Calculations on Ti2MgO4 [P1] with r2SCAN+U yield a formation energy of -3.11 eV atom⁻¹.

With r²SCAN, we obtain for AgHfGe [I4/mmm] a reflectivity (450 nm) of 44 %, a reflectivity (550 nm) of 48 %, a reflectivity (633 nm) of 51 % and a reflectivity (650 nm) of 51 %.

Calculations on GaPtLa [P-6m2] with r²SCAN yield a real part of the dielectric function at 633 nm of -8.3 and an ε_2 at 633 nm of 12.

With r2SCAN shifted to the HSE06 gap, we obtain for K4Pb9 [P21/m] a long-wavelength limit of the optical refractive index n_∞ of 4.30, a high-frequency dielectric constant of 18.5, a refractive index n (λ = 589 nm) of 4.12, a long-wavelength refractive-index anisotropy of 0.551, a Δn at 589 nm of 0.521 and an E_onset (direct absorption, α = 1/μm) of 0.64 eV.